First-principles data

r²SCAN gives an O atom (bonded to 1 In and 2 Ga; 3.37 Å from the defect) at interstitial H (charge -1; as H on metal; nearest metals Zn at 1.6 Å, Ga at 1.8 Å, Ga at 2.6 Å, Ga at 3.2 Å and In at 3.2 Å) in amorphous oxide with a metal composition of In:Ga:Zn = 1:2:1 (remark: not checked against measurements; a learned potential made the glass; usually not the lowest form at this charge; includes a lasting rearrangement of the glass; without the cell's charged background, about 0.2 eV higher per unit of positive charge; with the core hole its sign may differ) an O 1s BE shift (initial state only) vs. mean O BE of the defect-free film of -0.09 eV and an initial-state ΔBE(O 1s) vs. the same atom without the defect of -0.06 eV.
r²SCAN+rVV10//rev-vdW-DF2 predicts that the Ru(CO)$_5$ adsorbate on the Al/Ru-terminated RuAl(110) facet (remark: the same calculation in rev-vdW-DF2 missed its lab check on binding energies; a pose with a barely broken bond is lower; some starts fell apart, so it may be short-lived; the slab's lower magnetic state isn't used) has a harmonic free energy of adsorption at 10 Pa and 200 °C of -3.40 eV, a harmonic free energy of adsorption at 10 Pa and 300 °C of -3.09 eV and a harmonic free energy of adsorption at 10 Pa and 400 °C of -2.79 eV.
r²SCAN+rVV10 gives a Sn atom occupying a S lattice site in stibnite (antimony(III) sulfide) (Wyckoff 4c, CN = 3 (Sb), d$_{avg}$ = 2.75 Å) a Sn–S nearest-neighbour bond length for charge +6 of 2.46 Å, a tin displacement from the lattice site in the +6 charge state of 0.75 Å, a Sn–S nearest-neighbour bond length for charge +4 of 2.55 Å, a tin displacement from the lattice site in the +4 charge state of 1.55 Å, a Sn–S nearest-neighbour bond length for charge +2 of 2.50 Å and a tin displacement from the lattice site in the +2 charge state of 1.40 Å.
ωB97X-D3(BJ) gives gas-phase ligand exchange between RhF$_6$ and SiH$_2$I$_2$ to form RhF$_5$I and SiH$_2$FI (remark: spin-contaminated; a ground state's spin is unsure) an entropy change of the reaction at 298 K and 1 bar of 25.2 J/(mol K) and a zero-point energy correction to the reaction enthalpy of -1.6 kJ mol⁻¹.
r²SCAN+rVV10//rev-vdW-DF2 predicts that solid Sn(S2CNEt2)4 (crystal of discrete molecules packed in C2/c, 2 f.u. in the primitive cell) (remark: the same calculation in rev-vdW-DF2 missed its lab check on differences between like compounds; melting and decomposition are ignored) has a log10 of the 25 °C saturation vapor pressure in Pa of -22.4, a log10 of the 325 °C saturation vapor pressure in Pa of -0.1, a log10 of the 375 °C saturation vapor pressure in Pa of 1.6, a log10 of the 425 °C saturation vapor pressure in Pa of 3.0 and a temperature at which the vapour pressure of the solid reaches 1 Torr of 666 K.
binary-encounter-Bethe (BEB) theory on G0W0 levels//ωB97X-D3(BJ) gives gaseous [CuBr]2 (name: copper monobromide dimer) (remark: not checked against measurements) a ⟨σ$_{ion}$ v⟩ for Maxwellian electrons at kT_e = 2 eV of 4.4e-16 m³/s, a ⟨σ$_{ion}$ v⟩ for Maxwellian electrons at kT_e = 3 eV of 3.3e-15 m³/s, a ⟨σ$_{ion}$ v⟩ for Maxwellian electrons at kT_e = 5 eV of 1.9e-14 m³/s and a ⟨σ$_{ion}$ v⟩ for Maxwellian electrons at kT_e = 10 eV of 9.3e-14 m³/s.
r²SCAN-D4/SMD//B3LYP-D4 predicts that the aqueous cleavage of the Si-Si bond of SiH(OH)-SiH2 in the ring SiH(OH)(SiH2)5 (a cluster model of amorphous silicon) by F⁻ (associative attack at 1 molar etchant, with 3 more water molecules included explicitly) (remark: this method missed its lab check; the change with temperature is unreliable; rough, as its top isn't a saddle) has a decadic logarithm of the Eyring–Polanyi rate per bond in s⁻¹ at 80 °C with etchant at 1 mol dm⁻³ of 4.5.
HSE06 + one-dimensional multiphonon theory gives Au on Si's site next to interstitial O in diamond cubic Si [Fd-3m] (net spin 1 μB at charge 0 and 0 μB at charge -1) (remark: other routes probably dominate; such values missed their lab check badly, and real capture can be far faster) a direct nonradiative multiphonon electron capture cross section at room temperature, initial charge state 0 of 6.4e-19 cm², a direct nonradiative multiphonon electron capture cross section at T = 150 K, initial charge state 0 of 3.4e-20 cm², a direct nonradiative multiphonon electron capture cross section at T = 450 K, initial charge state 0 of 3e-18 cm², a nonradiative electron capture coefficient at room temperature, direct multiphonon emission, for a center initially in charge state 0 of 1.3e-11 cm³/s and a local Arrhenius activation energy of the electron-capture cross-section σ$_n$ at about 300 K, trap charge 0 before capture of 0.11 eV.
harmonic transition-state theory on RPBE//rev-vdW-DF2 predicts that the reaction Ti(N(CH3)2)3(Cp)* → Ti(N(CH3)2)2(Cp)* + N(CH3)2* on Si-terminated TiSi(210) (axes b < c < a) has a log10 of the reverse rate coefficient in s⁻¹ per surface site at 300 °C, for unit coverages of the reacting species of 2.6 and a base-10 logarithm of the reactive sticking coefficient at 300 °C of -20.7.
r²SCAN+rVV10 predicts that a loss peak (mostly the O-H stretch of hydrogen-bonded OH bonded to Ga and In) in the infrared difference spectrum (after less before, reacting groups only, field normal to the surface, 20 cm-1 line width) of the step O-H* + O-WF5* → (O)2WF4* + HF (earlier: WF6 binds at O-H and loses F as HF) on amorphous InGaZnO$_4$ surface carrying 6.9 × 10¹⁴ OH/cm² (lateral cell size 1.2 nm²) (remark: not checked against measurements; one small patch, and a learned potential made the glass; the product may have lower forms) has an IR intensity loss per cell (equivalent single line of the same peak height) of 15 km/mol.
ωB97X-D3(BJ) gives the complex of MoOCl$_3$ with GeH$_3$Cl produced in the gas-phase abstraction reaction between MoOCl$_4$ and GeH$_3$ (2S+1 = 2) an entropy relative to the separated reactants at 298 K and 1 bar of -135.5 J/(mol K), a q$_{Hirshfeld}$ (first reactant fragment) of -0.27 e and an α minus β electron population on the first reactant's atoms of 1.00.
rev-vdW-DF2 gives dissociation of adsorbed Si$_2$Cl$_6$ into SiCl$_2$SiCl$_3$* and Cl* on the Co/Si-terminated (100) surface of CoSi at a Cp precoverage of 1.9 nm⁻² (simulation cell of 1.56 nm² in the surface plane) (remark: this method missed its lab check on clean surfaces' barriers; the clean surface's value is doubtful; the clean surface's cell may differ in width) a transition-state energy relative to that on the clean surface, both referenced to the gas phase of -0.22 eV.